DFT results

CaMg5As4 (P-3m1) | r2SCAN meta-GGA | mass-specific isochoric heat capacity at 298 K: 0.500 J/(g K)
ZnBi$_2$O$_4$ (C2/m, monoclinic) | r2SCAN+rVV10 | mass-specific isochoric heat capacity at 298 K: 0.270 J/(g K)
BiAgO$_2$ (P2$_1$/m, monoclinic) | r2SCAN+rVV10 | mass-specific isochoric heat capacity at 298 K: 0.246 J/(g K)
BeCu$_2$SiS$_4$ (I$\bar{4}$2m, tetragonal) | r2SCAN meta-GGA | mass-specific isochoric heat capacity at 298 K: 0.572 J/(g K)
Nd$_3$Sb$_5$O$_{12}$ (I$\bar{4}$3m, cubic) | r2SCAN meta-GGA | mass-specific isochoric heat capacity at 298 K: 0.330 J/(g K)
half-Heusler ZrIrAs (F-43m) | r2SCAN meta-GGA | mass-specific isochoric heat capacity at 298 K: 0.197 J/(g K)
fergusonite NbYO$_4$ (C2/c, monoclinic) | r2SCAN meta-GGA | mass-specific isochoric heat capacity at 298 K: 0.460 J/(g K)
brannerite-type V$_2$MnO$_6$ (C2/m, monoclinic) | r2SCAN+U | mass-specific isochoric heat capacity at 298 K: 0.651 J/(g K)